Simulation summary

r²SCAN predicts that a-Al0.41Ta0.32La0.27O1.82 (remark: a learned potential made the glass) has a static dielectric constant of 14.706.